Simulation summary

We ran DFT-r2SCAN on the (001) surface of Sr2Fe2OSe2F2 (I4/mmm) (ending in half a plane of Se over Sr, from the bulk band edges) and found that its electron affinity (EA) is 4.67 eV. We ran DFT-r2SCAN on the (10-10) surface plane of Cu2PdPt3 (P-3m1) (PtCu termination above PdPt) and found that its Pt surface-atom displacement along the outward normal, referenced to the slab center is -0.17 Å and its Cu surface-atom displacement along the outward normal, referenced to the slab center is -0.35 Å. We ran r2SCAN+rVV10 on the (0001) surface of BiSb3Te6 (R-3m) (ending in 4 Te over BiSb3) and found that its work of cleavage is 20.5 meV Å⁻² and its scalar surface stress ½ Tr f (positive if tensile) is 0.2 N/m. When B (beta-rhombohedral, R-3m) is measured, the defect level below the conduction band is 0.32 eV (single crystal, for C, donor). When a C_B center in B (Pnnm) (4g site at (0.15, 0.23, 0)) is calculated with r2SCAN with HSE06 band edges (remark: further charges may be stable), the E(0/+) - E_VBM is 2.17 eV and the E_CBM - E(0/+) is 0.04 eV. When C on N's site in Ba3Ca2Si2N6 (C2/c) (site 8f at 0.21 0.09 0.45) is calculated with r2SCAN with HSE06 band edges, the 0–0 transition energy for electron capture starting from charge state 0 is 1.33 eV, the lattice reorganization energy λ (e⁻ capture, initial q = 0) is 0.49 eV, the average phonon energy for electron capture in charge state 0 is 67 meV, the Huang–Rhys factor (lower bound) for electron capture in the 0 charge state is 7.3, the classical activation energy for non-radiative electron capture by a centre of charge 0 is 0.35 eV and the emission peak energy for radiative electron capture in charge state 0 is 0.83 eV. When a V_S center in ordered W0.5Mo0.5S2 (P-6m2) (2g site at (0, 0, 0.38)) is calculated with r2SCAN+rVV10 with HSE06 band edges, the number of unpaired electrons in the 0 charge state is 0.00 and the number of unpaired electrons in the -1 charge state is 1. When the (101) surface plane of BC4NaO8 (Cmcm) (a half-occupied layer of O termination above a half-occupied layer of O, a half-occupied layer of C, a half-occupied layer of NaB, a half-occupied layer of C, a half-occupied layer of O, a half-occupied layer of O and 2 O, from the bulk band edges) is calculated with DFT-HSE06, the ionization potential is 8.99 eV. We ran DFT-r2SCAN on the (131) surface plane of CuGe2La (Cmcm) (Cu termination above Ge) and found that its surface formation energy is 0.91 J m⁻². When the (112) surface plane of CoCrO4 (Cmcm) (O termination above O) is calculated with r2SCAN+U, the O surface-atom displacement along the outward normal, referenced to the slab center is 0.21 Å. We ran DFT-r2SCAN on the (10-14) surface plane of AgCoS2 (R-3m) (S termination above AgCo) and found that its surface formation energy is 1.10 J m⁻². We ran r2SCAN with HSE06 band edges on interstitial H in CaAg2O4 (I41/a) (in equilibrium with the phases into which the crystal would decompose) (remark: further charges may be stable) and found that its formation energy in the +1 charge state with the Fermi level at the valence band maximum is -0.78 eV. We ran r2SCAN with HSE06 band edges on a Pm_Ba center in Ba3O9W2 (R-3c) and found that its number of unpaired non-4f electrons (q = +1) is 0.00, its number of unpaired non-4f electrons (q = 0) is 1 and its number of unpaired non-4f electrons (q = -1) is 0.00.